First-principles data

Formula  Symmetry  System  Functional  Remark  Result
B1 scandium monoselenide  -  -  PBEsol + Boltzmann transport with electron-phonon scattering  the same calculation in r2SCAN missed its lab check on Hall coefficients for a constant mean free path; the lattice has imaginary phonons at 295 K in one or more functionals  ordinary Hall coefficient for ωcτ ≪ 1 at 295 K (RH < 0 for electrons) -1.78 ×10⁻¹⁰ m³/C; 295 K carrier Hall mobility (phonon scattering only) 4.1 cm²/Vs
a (001) superlattice of rutile TiO2 and GeO2  -  5 and 1 cation planes in turn, stress-free, space group C2/m, the ideal rutile cell's axes a ≤ b, single domain at 0 K and fixed strain  DFT (LDA)  the same calculation in r2SCAN+rVV10 missed its lab check; undoped rutile TiO2 comes out much too soft  relative permittivity perpendicular to the layers, evaluated between ±1 MV/cm 129; dielectric polarisation induced along the layer normal by a 1 MV cm⁻¹ field 11.30 μC/cm2; Wst (1 MV/cm, E ⊥ layers) 5.39 J/cm³
columbium (Nb)  Im3̄m  one oxygen atom captured by a single vacancy, vacancy creation plus O insertion from an O₂ gas reservoir, O–Nb coordination number 5  RPBE on rescaled r2SCAN geometries  not checked against measurements  solution energy E_sol excluding zero-point energy -1.54 eV; solution energy E_sol with r²SCAN ZPE -1.52 eV
elemental tantalum (Ta)  Im3̄m  Fe on a lattice site  DFT-PBEsol  this method missed its lab check  ΔEf at a hydrostatic volume change ΔV/V0 = -1.5% -154 meV; ΔEf at a hydrostatic volume change ΔV/V0 = +1.5% 148 meV; ΔEf at -2% biaxial strain in the (110) plane -224 meV; ΔEf at +2% biaxial strain in the (110) plane 158 meV; change in defect formation energy at -1% strain under uniaxial stress along [100] -27 meV; change in defect formation energy at +1% strain under uniaxial stress along [100] 26 meV
free pair of neutral chromium and zinc atoms  -  lowest state found, impact parameter b = 0, vs. Ecm  scalar-relativistic r2SCAN  not checked against measurements  apsis of the collision at 1000 eV 0.525 angstrom; apsis of the collision at 3000 eV 0.3698 angstrom
elementary step cyclo[CCHCHCHCHCH]_ads → cyclo[CCCHCHCHCH]_ads + H_ads at the Al-terminated Al₃Ti(110) surface  -  -  harmonic transition-state theory on rev-vdW-DF2  this method missed its lab check on barriers  log10 of the forward rate coefficient in s⁻¹ at 200 °C 5.6; log10 of the forward rate coefficient in s⁻¹ at 300 °C 6.8; log10 of the forward rate coefficient in s⁻¹ at 400 °C 7.7; log10 of the reverse rate constant in s⁻¹ at 300 °C, per site at unit coverages 8.3
a Si dangling bond (backed by two Ge and one Si) near the interface of HfO2/SiO2 on Si0.75Ge0.25(001) strained to Si  -  0.6 Å into the Si0.75Ge0.25 from interface 4, the lower (001) face of Si0.75Ge0.25 against SiO2, total charge 0, reaction: Si-H + NH3 → Si-NH2 + H2  r2SCAN+rVV10  one path at one site in one model; the bonds that change differ from those named; an end point may not be fully relaxed; more than one step, with one saddle converged; the path dips below its end; not checked against measurements  reverse reaction barrier 0.91 eV
a-Si₃N₄ slab terminated by NH₂ (4.3 nm⁻²) and NH (4.3 nm⁻²)  -  reaction N-H* + Hf(NEtMe)4 → N-Hf(NEtMe)3* + HNEtMe (Hf(NEtMe)4 = tetrakis(ethylmethylamido)hafnium) at a full inhibitor layer of acetic acid (bound by AcOH + NH2* → C2H3O2* + NH3; 4.3 per nm²), less one molecule per cell,, in-plane cell area 1.16 nm², pressure of the gas 10 Pa  transition-state theory on rev-vdW-DF2//r2SCAN+rVV10  not checked against measurements; crowded by its periodic images; its edge-sharing tetrahedra may be unusually reactive; one patch of a glass that a learned potential made; the slab has a lower form; with estimated vibrations  lg(r_net / s⁻¹) per site, competing pathways excluded, T = 150 °C -9.9; lg(r_net / s⁻¹) per site, competing pathways excluded, T = 250 °C -8.9; lg(r_net / s⁻¹) per site, competing pathways excluded, T = 350 °C -8.2
Al₃YN₄  Cm  Ge at the Y position, ordered phase of the alloy  r2SCAN with HSE06 band edges + a hydrogenic model with r2SCAN's band mass  the host's gap may be too narrow; this method missed its lab check  E(+/0) - E_VBM 3.67 eV; E_CBM - E(+/0) 0.04 eV
monoclinic HfO2  P21/c  S on O's site, threefold O site, neutral, S relaxed off the site, 1e20 defects/cm³, averaged over directions  HSE06 (partly with r2SCAN force constants) + T-matrix and Boltzmann transport  the same calculation in r2SCAN missed its lab check; the host's anharmonic force constants fit less well than usual  phonon heat conductivity at a temperature of 200 K 16.4 W m⁻¹ K⁻¹; phonon heat conductivity at a temperature of 400 K 8.42 W m⁻¹ K⁻¹; phonon heat conductivity at a temperature of 600 K 5.87 W m⁻¹ K⁻¹
magnesium-doped tetragonal ZrO₂ (space group P42/nmc) with Mg on 3.12% of its cation sites and compensating vacancies on 1.56% of its O sites  -  fully relaxed Zr₃₁MgO₆₃ supercell, one special quasi-random structure  r2SCAN+rVV10  not checked against measurements  shortest axis of the pseudocubic unit cell 5.080 angstrom; median of the three pseudocubic lattice parameters 5.080 angstrom; longest pseudocubic lattice parameter 5.183 angstrom
Mo_i in amorphous Zn₂SiO₄  -  ensemble mean over amorphous models, lowest-energy site in each  HSE06 on r2SCAN geometries  not checked against measurements; a learned potential made the glass; charge or spin leaves the guest in some cells; an electronic state is unsure  E(+/0) - E_VBM 3.73 eV